DFT results

compound & system & theory & remark & result \\
\hline
F/H-terminated GaN(10$\bar{1}$0) (one F per surface Ga, one H per surface N) & etch step *GaF + *NH + HF(g) + HF(g) → *GaF-F + *NH-H + HF(g) (HF splitting its H-F bond over GaF and NH, with a second HF as the proton's relay), simulation cell of 0.99 nm² & HSE06-D3(BJ)//r2SCAN+rVV10 & not checked against measurements; a higher saddle may lie on the way; a lower path may exist; the saddle covers only a later part of the step & energy barrier from the adsorbed reactants to the transition state 2.46 eV; TS energy relative to isolated reactants 1.41 eV \\
hydroxylated m-HfO$_{2}$(001) (7.6 bridging OH nm⁻²) & reaction O-H* + AlEt3 → O-AlEt2* + C2H6 (first ligand exchange), in-plane supercell area of 1.06 nm² & RPBE//r2SCAN+rVV10 & r2SCAN+rVV10 missed its lab check on barriers & E$_{a}$ (from the adsorbed state) 0.11 eV; TS energy relative to isolated reactants 0.30 eV; E$_{a}$,rev (from adsorbed products) 1.37 eV; overall barrier height including desorption, max(E$_{j}$ − E$_{i}$) over all states i and later states j 0.30 eV \\
otherwise H-terminated 3C-SiC(001)-(2×1) surface & reaction AlCl3(g) → AlCl2* + Cl* (dissociative adsorption) at the two atoms of one dimer (bare Si and bare Si), A = 1.52 nm² per surface cell & HSE06-D3(BJ)//r2SCAN+rVV10 & r2SCAN+rVV10 missed its lab check on barriers; a higher saddle may lie on the way; the saddle covers only a later part of the step & E$_{a}$ (relative to the path's starting point) 0.03 eV; E$_{TS}$ relative to separated reactants -3.19 eV \\
Si(111), with one H on each top Si atom & etch step (*Si)SiI3 + HF(g) → *SiH + SiI3F(g) (HF breaking the last Si-Si back bond), 1.15 nm² cell & r2SCAN+rVV10 & this method missed its lab check on barriers; a lower path may exist & energy barrier from the adsorbed reactants to the transition state 1.96 eV; TS energy relative to isolated reactants 1.71 eV; reverse barrier height measured from the adsorbed product state 2.97 eV \\
amorphous SiO2 with one OH group to six Si (modelled as Si36O75H6) & reaction Si-O + CH3OH → Si-OCH3 + H-O of one molecule with one Si-O bond, mean over 3 typical bonds & r2SCAN on r2SCAN+rVV10 geometries & barely checked against measurements; the glass is a bond-switching model; probably about 0.2 eV too low, to judge by coupled cluster on molecules; at some sites a higher saddle may lie on the way & reaction barrier measured from the molecule's most stable state beside the bond 1.93 eV \\
Si0.5Ge0.5(100), with OH on each dimer's Si and H on its Ge, on alternate sides of the row & etch step (*Ge)2(*GeH)Si(OH) + HF(g) + HF(g) → (*Ge)(*GeH)SiF(OH) + *GeH + HF(g) (HF breaking the Si-Ge back bond, with a second HF as the proton's relay), at the Si that starts bonded to O at 1.66, Ge at 2.39, Ge at 2.39 and Ge at 2.46 Å, whose 2.39 Å bond breaks, 1.22 nm² cell & HSE06-D3(BJ)//r2SCAN+rVV10 with a ωB97M-V cluster correction & r2SCAN+rVV10 missed its lab check on barriers; one random arrangement of the alloy & energy barrier from the adsorbed reactants to the transition state 1.74 eV; TS energy relative to isolated reactants 0.45 eV; reverse barrier height measured from the adsorbed product state 1.46 eV \\
α-cristobalite SiO2(101) with 4.9 single silanols per nm² & reaction O-Ge(OMe)3* + Te(SiMe3)2 → O-Ge(OMe)2(Te(SiMe3))* + SiMe3(OMe) (ligand swap with a co-reactant; following O-H* + Ge(OMe)4 → O-Ge(OMe)3* + MeOH; the grafted Ge is bonded to one O of the surface), 1.63 nm² cell & HSE06-D3(BJ)//r2SCAN+rVV10 & not checked against measurements; a higher saddle may lie on the way & E$_{a}$ (from the adsorbed state) 1.11 eV; TS energy relative to isolated reactants 0.12 eV; E$_{a}$,rev (from adsorbed products) 1.82 eV; overall barrier height including desorption, max(E$_{j}$ − E$_{i}$) over all states i and later states j 1.11 eV \\
amorphous Si$_{2}$N$_{2}$O surface with 1.7 NH$_{2}$/nm², 3.4 OH/nm² and 3.4 NH/nm² & etch step (*N)(*O)2SiF + H2O(g) → (*N)(*O)SiF(OH) + *OH (H2O breaking the Si-O back bond), initial d(Si–F) = 1.59 Å, d(Si–O) = 1.62 and 1.62 Å, d(Si–N) = 1.70 Å at the reacting Si, cleaved bond 1.62 Å, cell area 1.18 nm² & r2SCAN+rVV10 & this method missed its lab check on barriers; its edge-sharing tetrahedra may be unusually reactive; one patch of a glass that a learned potential made; one site of one small amorphous model; the surface is metastable, as it has a lower form & energy barrier from the adsorbed reactants to the transition state 1.55 eV; TS energy relative to isolated reactants 0.71 eV; ΔE‡_rev 0.94 eV \\
clean AlAs(110) & reaction As(CH3)3(g) → As(CH3)2* + CH3* (dissociative adsorption; As(CH3)2 goes to the As atom and CH3 to the Al atom) at two bonded surface atoms (bare Al and bare As), 1.36 nm² cell & rev-vdW-DF2//r2SCAN+rVV10 & r2SCAN+rVV10 missed its lab check on barriers & E$_{a}$ (from the adsorbed state) 1.85 eV; TS energy relative to isolated reactants 0.66 eV; ΔE‡_rev 1.70 eV \\
Ge(111):H with one H per top Ge & etch step (*Ge)3Ge(OCH3) + HF(g) → (*Ge)2GeF(OCH3) + *GeH (HF breaking the Ge-Ge back bond), surface area of 1.25 nm² per cell & HSE06-D3(BJ)//r2SCAN+rVV10 & r2SCAN+rVV10 missed its lab check on barriers & intrinsic activation energy (relative to the adsorbed reactant) 2.38 eV; transition state energy with respect to the separated reactants 1.84 eV; backward reaction barrier 1.32 eV \\
otherwise bare GaSb(110) & reaction AsH2C(CH3)3(g) + Cl* → AsHC(CH3)3* + HCl(g) (exchange with a surface group; the molecule's H atom bonds to the surface group's Cl atom, and the rest of the molecule stays on the surface) at a surface Ga atom, H* on an Sb next to the site, 1.58 nm² cell & rev-vdW-DF2//r2SCAN+rVV10 & not checked against measurements & activation barrier from the adsorbed state 1.06 eV; E$_{TS}$ relative to separated reactants 0.09 eV; activation energy of the reverse reaction starting from the adsorbed products 0.12 eV; energetic span δE, max(E$_{j}$ − E$_{i}$) with state j after state i, desorption included 1.38 eV \\
clean Pt(111) & reaction CoCp(CO)2 → Co(C5H5)(CO)* + CO* (dissociative adsorption), A = 1.07 nm² per surface cell & RPBE//r2SCAN+rVV10 & r2SCAN+rVV10 missed its lab check on barriers; a structure isn't fully relaxed; its electronic state is in doubt & activation barrier from the adsorbed state 0.36 eV; E$_{TS}$ relative to separated reactants -0.51 eV; backward reaction barrier 0.58 eV \\
H-covered AlN(0001) & reaction N2H4(g) + H* → N2H3* + H2(g) (exchange with a surface group; the molecule's H atom bonds to the surface group's H atom, and the rest of the molecule stays on the surface) at a surface Al atom, H on three top atoms in four, 1.00 nm² cell & rev-vdW-DF2//r2SCAN+rVV10 & not checked against measurements & E$_{a}$ (from the adsorbed state) 0.51 eV; TS energy relative to isolated reactants -2.78 eV \\
a-InGaZnO$_{4}$ (6.9 OH/nm²) & reaction O-H* + Sn(tBu)(NMe2)3 → O-Sn(tBu)(NMe2)2* + HNMe2 (first ligand exchange), in-plane supercell area of 1.16 nm² & r2SCAN+rVV10 & this method missed its lab check on barriers; a barrierless path may exist; one patch of a glass that a learned potential made & E$_{a}$ (from the adsorbed state) 0.42 eV; TS energy relative to isolated reactants -1.56 eV; E$_{a}$,rev (from adsorbed products) 0.84 eV; overall barrier height including desorption, max(E$_{j}$ − E$_{i}$) over all states i and later states j 0.58 eV \\
α-AlF$_{3}$(01$\bar{1}$2) plus one AlF$_{3}$ unit & ligand transfer F* + Zn(acac)2 → acac* + ZnF(acac), which hands acac to the added Al atom (originally bonded to 5 F), surface area of 1.92 nm² per cell & ωB97M-V//r2SCAN+rVV10 & r2SCAN+rVV10 missed its lab check on barriers; a higher saddle may lie on the way; a lower path may exist; the barrier may be largely the molecule's release from another site; the products lie above the transition state; the saddle covers only part of the step & intrinsic activation energy (relative to the adsorbed reactant) 1.67 eV; transition state energy with respect to the separated reactants -0.56 eV \\
Ge(001)-(2×1)-H surface & reaction Ge2H6(g) + H* → GeH3* + GeH4(g) (exchange with a surface group; the molecule's Ge atom gives one of its own H atoms to the leaving group, and takes the surface's) at a surface Sn atom next to Ge, A = 2.56 nm² per surface cell & RPBE//r2SCAN+rVV10 & not checked against measurements; a lower path may exist & activation barrier from the adsorbed state 1.24 eV; E$_{TS}$ relative to separated reactants 1.58 eV; energetic span δE, max(E$_{j}$ − E$_{i}$) with state j after state i, desorption included 1.58 eV \\
amorphous Si3N4 with 4.3 NH2 and 4.3 NH per nm² & etch step (*N)3Si(OH) + H2O(g) + H2O(g) → (*N)2Si(OH)2 + *NH + H2O(g) (H2O breaking the Si-N back bond, with a second H2O as the proton's relay), at the Si that starts bonded to O at 1.65, N at 1.73, N at 1.78 and N at 1.79 Å, whose 1.78 Å bond breaks, 1.16 nm² cell & rev-vdW-DF2//r2SCAN+rVV10 & r2SCAN+rVV10 missed its lab check on barriers; a higher saddle may lie on the way; its edge-sharing tetrahedra may be unusually reactive; one patch of a glass that a learned potential made; one site of one small amorphous model; the surface is metastable, as it has a lower form & energy barrier from the adsorbed reactants to the transition state 1.59 eV; TS energy relative to isolated reactants 0.21 eV; reverse barrier height measured from the adsorbed product state 0.71 eV \\
otherwise clean GaAs(001)-β2(2×4) & reaction AsH2C(CH3)3(g) + Cl* → AsHC(CH3)3* + HCl(g) (exchange with a surface group; the molecule's H atom bonds to the surface group's Cl atom, and the rest of the molecule stays on the surface) at a surface Ga atom at the trench's edge, a neighbouring As bears H, 2.55 nm² cell & HSE06-D3(BJ)//r2SCAN+rVV10 & not checked against measurements; a higher saddle may lie on the way; a lower path may exist; the barrier may be largely the molecule's release from another site & activation barrier from the adsorbed state 2.38 eV; E$_{TS}$ relative to separated reactants 0.95 eV; activation energy of the reverse reaction starting from the adsorbed products 1.46 eV \\
a-Hf$_{2}$Si$_{2}$O$_{5}$N$_{2}$ & reaction Hf-O + NH3 → Hf-NH2 + H-O of one molecule with one Hf-O bond, one site chosen for a low-lying TS, d(Hf–O) = 2.02 Å, ∠Hf–O–Hf = 104°, 6 O on the attacked Hf, 2 Hf on the leaving O & r2SCAN on r2SCAN+rVV10 geometries & barely checked against measurements; a learned potential made the glass; other bonds change too; probably about 0.2 eV too low, to judge by coupled cluster on molecules; the search is unsure in glasses with a metal; includes the molecule's move from another atom, where it may react more easily & reaction barrier measured from the molecule's most stable state beside the bond 0.34 eV \\
β-phase Ga$_{2}$O$_{3}$(010) surface after hydroxylation, with areal densities of 5.8 nm⁻² for terminal OH and 5.8 nm⁻² for bridging OH & reaction OH* + H2O2 → OOH* + H2O (surface group's replacement), A = 1.37 nm² per surface cell & ωB97M-V//r2SCAN+rVV10 & not checked against measurements & activation barrier from the adsorbed state 0.50 eV; E$_{TS}$ relative to separated reactants -0.50 eV; activation energy of the reverse reaction starting from the adsorbed products 0.32 eV \\
(111)-oriented BaF$_{2}$ surface & ligand transfer F* + BCl3 → Cl* + BFCl2, which hands Cl to a top Ba atom (originally bonded to 7 F), surface area of 1.48 nm² per cell & rev-vdW-DF2//r2SCAN+rVV10 & r2SCAN+rVV10 missed its lab check on barriers; a lower path may exist; the saddle may be that of another motion & intrinsic activation energy (relative to the adsorbed reactant) 0.40 eV; transition state energy with respect to the separated reactants -1.00 eV; reverse barrier from an intermediate 0.10 eV \\
(100)-oriented HfF$_{4}$ surface & ligand transfer F* + HI → I* + HF, which hands I to a top Hf atom (originally bonded to 6 F), surface area of 1.52 nm² per cell & r2SCAN+rVV10 & this method missed its lab check on barriers; a lower path may exist & intrinsic activation energy (relative to the adsorbed reactant) 0.70 eV; transition state energy with respect to the separated reactants 0.03 eV; E$_{a}$,rev (from the adsorbed products) 0.20 eV; highest overall barrier between any state and a later state, with the desorption step counted 1.06 eV \\
a-Al$_{2}$O$_{3}$ with 7.2 OH/nm² & etch step *Al + *OH + HF(g) → *Al-F + H2O(g) (HF turning OH into H2O), surface area of 1.11 nm² per cell & rev-vdW-DF2//r2SCAN+rVV10 & not checked against measurements; a barrierless path may exist; one patch of a glass that a learned potential made; other bonds change too; the surface is metastable, as it has a lower form & intrinsic activation energy (relative to the adsorbed reactant) 0.32 eV; transition state energy with respect to the separated reactants -0.58 eV; E$_{a}$,rev (from the adsorbed products) 0.03 eV \\
InN(0001) surface with spectator H adatoms away from the reaction site & reaction H2O(g) + C2H5* → OH* + C2H6(g) (exchange with a surface group; the molecule's H atom bonds to the surface group's C atom, and the rest of the molecule stays on the surface) at a surface In atom, 3/4 ML H, with an H-terminated In neighbour, 1.30 nm² supercell & RPBE//r2SCAN+rVV10 & not checked against measurements & activation barrier from the adsorbed state 0.82 eV; E$_{TS}$ relative to separated reactants 0.27 eV; activation energy of the reverse reaction starting from the adsorbed products 1.06 eV \\
adsorbate-free InP(110) & etch step (*F)(*P)(*PF)2InF2 → the surface without it + InF3(g) (InF3 leaving; once the site has reacted with 3 F2), surface area of 1.47 nm² per cell & r2SCAN+rVV10 & not checked against measurements; a lower path may exist; it's only for a move to another site; the saddle may be that of another motion & E$_{act}$ 0.71 eV; reverse barrier from an intermediate 0.69 eV \\
hydroxylated bixbyite In$_{2}$O$_{3}$(111), OH_br density = 3.4 nm⁻² (br = bridging) & reaction O-H* + InBr3 → O-InBr2* + HBr (first ligand exchange), A = 1.78 nm² per surface cell & ωB97M-V//r2SCAN+rVV10 & r2SCAN+rVV10 missed its lab check on barriers; the saddle may be that of another motion & activation barrier from the adsorbed state 2.05 eV; E$_{TS}$ relative to separated reactants -0.53 eV; reverse barrier from an intermediate 0.42 eV; energetic span δE, max(E$_{j}$ − E$_{i}$) with state j after state i, desorption included 2.34 eV \\
adsorbate-free monoclinic ZrO$_{2}$(001) & etch step *OH + *OH → *O + H2O(g) (H2O forming from OH and a neighbouring OH; once the site has reacted with 2 HCl), simulation cell of 1.07 nm² & rev-vdW-DF2//r2SCAN+rVV10 & not checked against measurements; the initial surface may have a lower form; the surface is metastable, as it has a lower form & forward barrier height ΔE‡ 1.18 eV; maximum energy increase from any state to any later state along the reaction path, counting desorption 1.65 eV \\
BPSG with an atomic ratio B:P:Si = 3:2:14 (modeled as Si$_{28}$B$_{6}$P$_{4}$O$_{75}$) & reaction Si-O + CH3OH → Si-OCH3 + H-O of one molecule with one Si-O bond, reaction at the bond whose TS lies lowest of those examined & PBE0-D3(BJ) on r2SCAN+rVV10 geometries & barely checked against measurements; the glass is a bond-switching model; probably about 0.2 eV too low, to judge by coupled cluster on molecules; a higher saddle may lie on the way & reaction barrier measured from the molecule's most stable state beside the bond 0.65 eV \\
hydroxylated (001) surface of anatase TiO$_{2}$, bearing 4.7 terminal OH groups per square nanometre & reaction O-TiI3* + H2O → O-TiI2(OH)* + HI (co-reactant's ligand exchange; following O-H* + TiI4 → O-TiI3* + HI; the grafted Ti is bonded to one O and one OH of the surface), A = 1.28 nm² per surface cell & RPBE//r2SCAN+rVV10 & r2SCAN+rVV10 missed its lab check on barriers; a higher saddle may lie on the way; the barrier may be largely the molecule's release from another site; the saddle covers only part of the step & activation barrier from the adsorbed state 0.63 eV; E$_{TS}$ relative to separated reactants 0.35 eV; reverse barrier from an intermediate 0.67 eV; energetic span δE, max(E$_{j}$ − E$_{i}$) with state j after state i, desorption included 0.63 eV \\
(110)-oriented MgF$_{2}$ surface & ligand transfer F* + AlCl(CH3)2 → Cl* + AlF(CH3)2, which hands Cl to a top Mg atom (originally bonded to 5 F), surface area of 1.58 nm² per cell & RPBE//r2SCAN+rVV10 & r2SCAN+rVV10 missed its lab check on barriers; no saddle was found; the ligand ends on another atom & intrinsic activation energy (relative to the adsorbed reactant) 1.19 eV \\
LiF(100) & ligand transfer F* + HI → I* + HF, which hands I to a top Li atom (originally bonded to 5 F), 1.18 nm² cell & rev-vdW-DF2//r2SCAN+rVV10 & r2SCAN+rVV10 missed its lab check on barriers; no saddle was found; the ligand ends on another atom & intrinsic activation energy (relative to the adsorbed reactant) 0.78 eV \\